DFT results

Ti2CN (space group P4/mmm), (110) surface, 10.7 Å film by PW91 (remark: doubtful: it includes the strain energy of another functional's geometry) -> surface energy 1.50 J/m²
PtCuAl3(11-20) surface (space group P3m1), 4.2 Å film by PET-OMAD-S (machine-learned potential) -> surface energy 1.35 J/m²
PbTe(010) surface (space group P63/mmc), 15.5 Å film by PET-OMAD-S (machine-learned potential) -> surface energy 0.29 J/m²
Cs2BrI (space group P4/mmm), (110) surface, 9.3 Å film by r²SCAN -> surface energy 0.15 J/m²
ZnAl3C3(11-20) surface (space group R3m), 8.4 Å film by vdW-DF (remark: doubtful: it includes the strain energy of another functional's geometry) -> surface energy 1.94 J/m²
orthorhombic SrCuO2(001) surface, 3.9 Å film by PET-MAD-S 1.6 (machine-learned potential) -> surface energy 1.07 J/m²
Pt2Si(100) surface (space group I4/mmm), 5.9 Å film by PBEsol -> surface energy 1.79 J/m²
BiSb(11-20) surface (space group R3m), 4.5 Å film by PBEsol+D3(BJ) -> surface energy 0.63 J/m²
VGe2Sb(11-20) surface (space group R3m), 3.6 Å film by PBEsol -> surface energy 0.84 J/m²
CuSn4 (space group Ccce), (110) surface, 5.7 Å film by PET-OMat-S (machine-learned potential) -> surface energy 0.34 J/m²
ordered Mg0.5Cd0.5Se(110) surface (space group I-42d), 10.6 Å film by PBE+D3(BJ) (remark: doubtful: it includes the strain energy of another functional's geometry) -> surface energy 0.60 J/m²
tetragonal WSi2 (space group I4/mmm), (110) surface, 6.8 Å film by PBEsol -> surface energy 2.53 J/m²
FeCo2 (space group P-3m1), (0001) surface, 6.2 Å film by PBEsol (remark: doubtful: it includes the strain energy of another functional's geometry) -> surface energy 2.51 J/m²
beta-Co(001) surface, 8.7 Å film by MEAM (force field) -> surface energy 2.11 J/m²; vs measured: Co (Fm-3m): mean surface energy = 2.282 J/m² (high temperature, near melting point)
MgZnO2 (space group Pmc21), (010) surface, 17.0 Å film by PW91 (remark: doubtful: it includes the strain energy of another functional's geometry) -> surface energy 0.93 J/m²
InGaO3(11-20) surface (space group R3c), 5.3 Å film by MACE-MPA-0 (machine-learned potential) -> surface energy 1.08 J/m²